DFT results

compound	space group	case	method	phonon frequency below which 50% of the heat is carried for a grain size of 100 nm [cm⁻¹]	phonon frequency below which 90% of the heat is carried for a grain size of 100 nm [cm⁻¹]
CrWO₄	Cmmm	at 600 K	r2SCAN+U	125	320
Ba₃In₂(PO₄)₄	P2₁/c	at 300 K	r2SCAN	43	170
Mn₆OF₁₁	C2	at 300 K	r2SCAN+U	72	180
BiRhO₃	R3c	at 600 K	r2SCAN	61	263